Calculated properties

MS-B86bl run on MgCdSeTe [R3m, rhombohedral] finished: volume = 31.4 Å³ per atom
HISS run on P4N6O [Pnnm, orthorhombic] finished: calculated smallest direct gap = 7.253 eV
r2SCAN run on MgAlScCd [I4/mmm, tetragonal] finished: volume = 20.1 Å³ per atom
SevenNet-l3i5 (machine-learned potential) run on CrMn2Ni [P4/mmm, tetragonal], W_{Cr} defect, on 1 of 8 sublattice sites (remark: doubtful: it relaxed to a cell whose proportions differ from the given one's by over 8%) finished: substitution energy = 1.00 eV
r2SCAN run on (1 0 0)-oriented Ca2Ni2Ga3 surface [C2/m, monoclinic], 8.9 Å thick layer finished: work function = 3.11 eV
PBEsol run on (1 0 0)-oriented V2AuS4 surface [Imm2, orthorhombic], 6.3 Å thick layer finished: density of states within about 0.2 eV of the Fermi level = 0.403 states/eV per atom
MS-PBEl run on (0 0 1)-oriented CaNi4Si6 surface [I-42m, tetragonal], 12.6 Å thick layer finished: density of states within about 0.2 eV of the Fermi level = 0.324 states/eV per atom
r2SCAN run on BaPt4Al6 [P-6m2, hexagonal], neutral Va_{Al} defect (11-fold site), 33-atom supercell, elemental reference states finished: formation energy = 2.47 eV
PBEsol run on LaZnIn [P63mc, hexagonal], Sn_{In} defect, on 1 of 8 sublattice sites finished: density of states within about 0.4 eV of the Fermi level = 0.420 states/eV per atom
r2SCAN+rVV10 run on Ni2InTe [Pbcm, orthorhombic], neutral Va_{Te} defect, 32-atom supercell, elemental reference states (remark: doubtful: it includes the strain energy of another functional's geometry) finished: formation energy = 2.71 eV
r2SCAN run on ZnBi2O4 [C2/m, monoclinic], Pb_{Bi} defect, on 1 of 8 sublattice sites finished: lattice constant a = 10.33 Å, lattice constant b = 3.419 Å, lattice constant c = 6.602 Å, change in volume per atom = -0.778 %
r2SCAN run on LiLa2FeO6 [R-3, rhombohedral], Al_{O} defect, on 1 of 24 sublattice sites (remark: not the ground state) finished: net spin moment of the cell = 17 μB, largest spin moment on one atom = 3.926 μB
HSE06 run on MgZnGa4O8 [C2/m], neutral O interstitial, 28-atom cell finished: calculated widest gap near the Fermi level = 3.748 eV, calculated gap between filled and empty levels = 3.748 eV [measured: undoped Zn0.5Mg0.5Ga2O4 (alloy, spinel, Fd-3m): optical gap 4.75 eV (single crystal, pseudo-direct, optical absorption)]
PBEsol run on InCoTiSe3 [P21/m], neutral In vacancy, 36-atom cell finished: density of states within about 0.4 eV of the Fermi level = 0.539 states/eV per atom, spin polarisation near the Fermi level = -16.76 %, net spin moment of the cell = 6.795 μB, largest spin moment on one atom = 1.004 μB
LDA run on romarchite (SnO) (remark: doubtful: it includes the strain energy of another functional's geometry) finished: formation energy = -1.54 eV per atom [measured: formation enthalpy -68.4 kcal/mol (single crystal, 298 K)]
PET-OMat-S+D3(BJ) (machine-learned potential) run on Mo2SSe2Te [Cm, monoclinic] (remark: without LO-TO splitting) finished: highest zone-center phonon frequency = 399 cm⁻¹
r2SCAN+rVV10 run on Tl2SnF2Cl4 [C2/m, monoclinic] finished: formation energy = -1.68 eV per atom
LDA run on ZrMnZn2Cu2 [Imm2] finished: density of states within about 0.4 eV of the Fermi level = 0.766 states/eV per atom, spin polarisation near the Fermi level = -65.57 %, shear modulus (Hill average) = 72.71 GPa, Young's modulus (Hill average) = 187.8 GPa, highest zone-centre vibration of the computed cell = 349.6 cm⁻¹, largest spin moment on one atom = 3.027 μB
HSEsol run on BaInSb [Pnma], (100) surface, 8.2 Å film finished: work function = 3.39 eV
r2SCAN run on Cd3ZnS3Te [P1, triclinic], Ag_{Cd} defect (site 2 of 6), on 1 of 12 sublattice sites (remark: doubtful) finished: substitution energy = 1.44 eV
PET-MAD-S 1.6+D3(BJ) (machine-learned potential) run on Hf3S2Se2Te2 [C2, monoclinic], atomically thin sheet, 2 layers thick finished: cleavage energy = 0.35 J/m²
PBEsol run on full-Heusler Co2FeAl, Li_{Fe} defect, on 1 of 8 sublattice sites finished: substitution energy = 0.71 eV
SevenNet-0 (machine-learned potential) run on PdPtNiTe6 [P312] finished: volume = 25.3 Å³ per atom
HSE06 run on (1 0 0)-oriented BaScAu surface [P4/nmm, tetragonal], 7.2 Å thick layer finished: work function = 2.52 eV